1. InAlGa₃BP₆ (Cm, no. 8): DFT-HSE06 ΔE_mix vs. Cm InGa₄BP₆ and Cm InAl₄BP₆ -0.952 meV per atom